3C-SiC (space group F-43m) doped with 1.5×10²¹ cm⁻³ Pb occupying 3.12% of the C sites, periodic dopants in the neutral charge state, lattice vectors of the r2SCAN-relaxed undoped host, spin-orbit effects omitted; TASK on r2SCAN geometries (remark: not checked against measurements; the valence band edge is ill-defined); calculated mean energy of the Pb p in-gap level relative to the valence band maximum: 0.96 eV; calculated lower edge of the Pb p gap level relative to the VBM: 0.57 eV; calculated top of the in-gap Pb p band, measured from the valence band maximum: 1.26 eV; occupied fraction of the Pb p-like level inside the energy gap: 100 %; Pb site projection of the Pb p impurity level in the gap: 32 %